Computed values

La1 P1 Rh2 (Cmmm, no. 65) by DFT-r2SCAN → formation energy -1.12 eV/atom
Co1 Ga3 Pt4 Y2 (P4̄m2, no. 115) by DFT-r2SCAN → formation energy -0.93 eV/atom
Au1 Mg1 Rb1 Te2 (Cmme, no. 67) by r2SCAN+rVV10 → formation energy -0.85 eV/atom
Ag2TeS (P21) by DFT-r2SCAN → formation energy -0.03 eV/atom
Au1 Sb3 (R3̄m, no. 166) by r2SCAN+rVV10 → formation energy 0.00 eV/atom
Y12Fe6Sb (Im-3) by DFT-r2SCAN → formation energy -0.07 eV/atom
GdMnFeGe2 (I-4m2) by DFT-r2SCAN → formation energy -0.50 eV/atom
Chevrel phase HoMo₆S₈ by DFT-r2SCAN → formation energy -1.06 eV/atom
Ca1 Mg2 Y3 (P4/mmm, no. 123) by DFT-r2SCAN → formation energy -0.02 eV/atom
Na4Sc3TcO8 (R-3m) by DFT-r2SCAN → formation energy -2.70 eV/atom
alpha-zinc diphosphate by DFT-r2SCAN → formation energy -2.19 eV/atom
C₂₈H₂₂Cl₂N₄O₈Re₂ (P1̄, no. 2) by r2SCAN+rVV10 → formation energy -0.30 eV/atom
In6 Ni6 Sc1 (Immm, no. 71) by DFT-r2SCAN → formation energy -0.24 eV/atom
La4 Se1 Sn1 Te2 (P2/m, no. 10) by r2SCAN+rVV10 → formation energy -1.75 eV/atom
Co1 Nb3 Te8 (P6̄m2, no. 187) by r2SCAN+rVV10 → formation energy -0.41 eV/atom
C10H12Nd2O14 (P-1) by r2SCAN+rVV10 → formation energy -1.26 eV/atom
Sc4Ru2CuSn (R-3m) by DFT-r2SCAN → formation energy -0.52 eV/atom
Hf1 Mg1 N4 Zr2 (P2/m, no. 10) by DFT-r2SCAN → formation energy -1.78 eV/atom
Er4 Po3 S4 (C2/m, no. 12) by r2SCAN+rVV10 → formation energy -1.88 eV/atom
Ba3 N4 V2 (Imma, no. 74) by DFT-r2SCAN → formation energy -1.09 eV/atom
NdSb2 (Cmce) by r2SCAN+rVV10 → formation energy -0.97 eV/atom
Al1 Ca2 Mg5 Zn2 (P4/mbm, no. 127) by DFT-r2SCAN → formation energy -0.09 eV/atom
Ga1 Hf5 (Cmmm, no. 65) by DFT-r2SCAN → formation energy -0.14 eV/atom
Al1 Cu1 Gd1 (P6̄2m, no. 189) by DFT-r2SCAN → formation energy -0.44 eV/atom
O10 Se2 Zn2 (P2₁/c, no. 14) by DFT-r2SCAN → formation energy -0.84 eV/atom
Cr1 V3 (R3̄m, no. 166) by DFT-r2SCAN → formation energy 0.01 eV/atom
Be1 Na4 P2 (R3̄m, no. 166) by DFT-r2SCAN → formation energy -0.51 eV/atom
C₉H₁₇B₉FeO₂ (P1̄, no. 2) by r2SCAN+rVV10 → formation energy -0.14 eV/atom
As1 Ba1 Na1 S3 (P2₁/c, no. 14) by r2SCAN+rVV10 → formation energy -1.32 eV/atom
Ag5 Ga2 Zn4 (C2/m, no. 12) by DFT-r2SCAN → formation energy 0.02 eV/atom
Ca1 La7 Mn8 O24 (Pm3̄m, no. 221) by r2SCAN+U → formation energy -2.92 eV/atom
KAg2PtF8 (P-1) by DFT-r2SCAN → formation energy -1.72 eV/atom